Crystal; System; Functional; Remark; Vertical level above valence band of In0.5Ga0.5As (charge 0 to +1) [eV]; Relaxation energy after the vertical transition (charge 0 to +1) [eV]; Mass-weighted displacement ΔQ between the charge states (+1/0) [amu^½ Å]
As-site vacancy near the interface of Al2O3 atop As-terminated In0.5Ga0.5As(001); 9.7 Å from interface 1 toward the In0.5Ga0.5As bulk, top As-terminated (001) In0.5Ga0.5As/Al2O3 boundary, bonds to 2 Ga + 2 In; HSE06; "one site in one model; one charge is only metastable; this method missed its lab check"; 0.34; 0.42; 6.3